Simulation summary

| Crystal | Space group | Method | Result |
|---|---|---|---|
| Ba3GdScS6 | R-3c | r2SCAN+rVV10 | site moments (Gd) 6.97 μB |
| La5Zn2Sb | I4/mcm | r2SCAN | site moments (Zn) 0.06 μB |
| Na3Mn2InSe6 | C2/m | r2SCAN | site moments (Mn) 4.03 μB |
| CrRuRh4 | C2/m | r2SCAN | site moments (Cr) 2.66 μB; site moments (Ru) -0.34 μB |
| PbCr3(BO3)4 | R32 | r2SCAN+U | site moments (Pb) -0.11 μB; site moments (Cr) 2.36 μB |
| Na4BiNp3S8 | R-3m | r2SCAN | site moments (Np) 3.67 μB |
| Ta5Mo4Cr | P4/mmm | r2SCAN | site moments (Cr) 1.13 μB |
| CrRhAs2 | Pmn21 | r2SCAN | site moments (Cr) 2.71 μB; site moments (Rh) -0.05 μB |
| CaPuBr6 | R-3 | r2SCAN+rVV10 | site moments (Pu) 4.03 μB; site moments (Br) -0.04 μB |
| BaCe(CO3)2F | R-3m | r2SCAN+U | site moments (Ce) 0.94 μB |
| BaSr2Ca4 | P3m1 | r2SCAN | site moments (Ba) -0.07 μB |
| BaCa5 | Cm | r2SCAN | site moments (Ba) 0.05 μB |
| K3CmSi2O7 | P6_3/mmc | r2SCAN | site moments (Cm) 6.40 μB |
| Eu2GeB2O8 | Pbcn | r2SCAN | site moments (Eu) 5.97 μB |
| NaBi2USe6 | R3 | r2SCAN+rVV10 | site moments (U) 1.33 μB |
| Rb2AgF4 | I4/mmm | r2SCAN | site moments (Ag) 0.56 μB |
| NbNiPt5 | P4/mmm | r2SCAN | site moments (Nb) -0.05 μB; site moments (Ni) 1.00 μB |
| VPt9Ga2 | P4/mmm | r2SCAN | site moments (V) 1.30 μB |
| EuSnS2 | P2_1/c | r2SCAN+rVV10 | site moments (Eu) 6.82 μB |
| Cs3RhF7 | P4/mbm | r2SCAN | site moments (Rh) 0.58 μB |
| CeNiP | P6_3/mmc | r2SCAN | site moments (Ni) -0.13 μB |
| Rb2KAs2 | C2/c | r2SCAN+rVV10 | site moments (As) 0.16 μB |
| Gd(IO3)3 | P2_1/c | r2SCAN | site moments (Gd) 6.86 μB |
| Ca8Ga2Si | C2/m | r2SCAN | site moments (Ga) -0.04 μB; site moments (Si) -0.07 μB |